Calculated properties

## amorphous gallium zinc oxide with an atomic Ga:Zn ratio of 1:1, O atom (neighbours Ga at 1.82 Å (which has 4 O), Zn at 1.89 Å (3 O), Ga at 1.91 Å (4 O); 2.81 Å from the defect) at an O vacancy (charge 0; the missing O was bonded to 2 Ga and 1 Zn; nearest metals Zn at 1.4 Å, Ga at 1.7 Å, Ga at 3.0 Å, Ga at 3.1 Å and Ga at 3.4 Å)
r2SCAN with half a core hole results
remark: such values missed their lab check; a learned potential made the glass
shift of the onset of the O K-edge absorption (relative to the same atom without the defect): -0.20 eV
shift of the centroid of the O K-edge absorption (relative to the same atom without the defect): -0.03 eV

## low-density non-crystalline InGaZnO4 (mass density 5.24 g/cm³), O atom (neighbours Zn at 1.93 Å (which has 3 O), In at 2.11 Å (5 O), In at 2.14 Å (5 O); 3.42 Å from the defect) at an O vacancy (charge +2; the missing O was bonded to 2 Ga and 1 Zn; nearest metals Ga at 2.2 Å, Zn at 2.3 Å, Ga at 2.6 Å, Zn at 3.0 Å and Ga at 3.3 Å)
r2SCAN with half a core hole results
remark: such values missed their lab check; a learned potential made the glass; the structure isn't a minimum in HSE06; includes a lasting rearrangement of the glass
shift of the onset of the O K-edge absorption (relative to the same atom without the defect): -0.50 eV
shift of the centroid of the O K-edge absorption (relative to the same atom without the defect): 0.16 eV

## amorphous In-Zn oxide (In:Zn = 5:1), O atom (of a hydroxyl; neighbours In at 2.22 Å (which has 5 O), In at 2.26 Å (5 O), In at 2.27 Å (6 O); H at 1.002 Å; 1.0 Å from the defect) at interstitial H (charge +1; as a hydroxyl; nearest metals In at 2.5 Å, In at 2.6 Å, In at 2.7 Å, In at 2.8 Å and Zn at 2.9 Å)
r2SCAN with half a core hole results
remark: such values missed their lab check; a learned potential made the glass
shift of the onset of the O K-edge absorption (relative to the same atom without the defect): 1.60 eV
shift of the centroid of the O K-edge absorption (relative to the same atom without the defect): 1.84 eV